DFT results

With HSE06, we obtain for Ag₂CuPO₄ (space group No. 1) ([001] axis strained uniaxially by +1.6%) a maximum distance from Ag to its first-shell neighbors of 2.766 Å. Calculations on inverse Heusler Ti₂FeGa with PBEsol yield a mean atomic volume of 13.5 A^3/atom. With r2SCAN, we obtain for BePb3S4 (space group R-3m) a DOS within ~0.2 eV of E_F of 0.026 states/eV per atom. With r2SCAN, we obtain for ScPdSn (space group No. 189) a cell parameter a of 7.516 Å, a lattice parameter c of 3.589 Å, a density of 7.664 g cm⁻³, a nearest-neighbor distance averaged over all atoms of 2.804 Å, a minimum distance from Pd to its nearest neighbors of 2.736 Å and a maximum distance from Pd to its first-shell neighbors of 2.946 Å. As measured, ScPdSn (P-62m) has a = 7.471, c = 3.62 Å (Fe2P type). Calculations on MgCd7S5Se3 (space group P3m1) with HSE06 yield a calculated E_g (direct) of 1.796 eV. Calculations on Al₄GaN₄As (space group No. 119) ([001] axis strained uniaxially by -1.5%) with PBEsol yield a 193 nm refractive index of 2.245 and a k at 193 nm of 2.111. Calculations on Zr₂CuGa₃ (space group No. 166) with PBEsol yield an E_f of -0.55 eV per atom. Calculations on Ca₃PbSe₄ (space group No. 139) with PET-OMat-S (machine-learned potential) yield an E_f of -1.65 eV per atom. With PET-OMat-S (machine-learned potential), we obtain for RuRhCo₆ (space group No. 25) (-1% isotropic strain within the (001) plane) a strain energy of 2.757 meV per atom and an average in-plane normal stress (+ tensile, − compressive) of -3.803 GPa. With SevenNet-0 (machine-learned potential), we obtain for Pt₁₂CuNi₂ (space group No. 87) an E_f of -0.04 eV per atom. Calculations on SC16 AlAs with PET-OMat-S (machine-learned potential) yield a B_0 of 64 GPa. In experiments on AlAs (zincblende, F-43m), the bulk modulus is 77 GPa. Calculations on MgCd₃TeSe₃ (space group No. 160) with LDA yield an E_f of -0.64 eV per atom. With PET-OMat-S (machine-learned potential), we obtain for Tm₃PbC (space group No. 221) an E_f of -0.59 eV per atom. Calculations on La₃FeAl₂O₉ (space group No. 65) (ε = +1.6% along [010], all other strain components zero) with AM05 yield a total magnetic moment per atom of 0.28 μ_B/atom. With r2SCAN, we obtain for double perovskite NaLa₂TaO₆ (+0.8% isotropic strain within the (100) plane) a cell parameter a of 5.676 Å, a b-axis lattice constant of 6.019 Å, a lattice parameter c of 9.958 Å, a density of 6.849 g cm⁻³, a nearest-neighbor distance averaged over all atoms of 2.106 Å and a minimum distance from La to its nearest neighbors of 2.372 Å. With r2SCAN, we obtain for beta-cristobalite SiO₂ (space group No. 227) ([111] axis strained uniaxially by +3%) a strain energy of 10.11 meV per atom and a uniaxial normal stress (compression negative) of 6.614 GPa. With HSE06, we obtain for Pb₃Hg₂S₄Te (space group No. 44) a calculated E_g (direct) of 1.462 eV. With ωB97X, we obtain for CdS (space group No. 152) a calculated E_g (direct) of 6.617 eV. In experiments on CdS (P63mc), the band gap is 2.42 eV (bulk). With MACE-MPA-0 (machine-learned potential), we obtain for HfTi₂PdNi₃As₄ (space group No. 6) a B_0 of 134 GPa. Calculations on ZrPt₂In (space group No. 131) with PBEsol yield a mean atomic volume of 18.0 A^3/atom. Calculations on BaIrO₃ (space group No. 194) with r2SCAN yield a cell parameter a of 5.766 Å, a lattice parameter c of 5.071 Å, a density of 8.588 g cm⁻³ and a nearest-neighbor distance averaged over all atoms of 2.198 Å. Experimentally, BaIrO3 (9R, C2/m) has a density of 8.84 g/cm³ (crystallographic density). Calculations on SrCuSe₂ (space group No. 63) (+1.2% isotropic strain within the (001) plane) with PBEsol+DMFT yield a largest screened d-shell local moment in the paramagnetic phase of 0.009 Bohr magnetons, a maximum instantaneous local moment of a d shell of 0.423 Bohr magnetons and a m*/m_band of 1.006. With LAK, we obtain for NbSn₂PtTe₈ (space group No. 10) a DOS within ~0.4 eV of E_F of 0.470 states/eV per atom. Calculations on Pb2In2S3Po2 (space group P-3m1) with rVV10 yield an E_f of -0.41 eV per atom.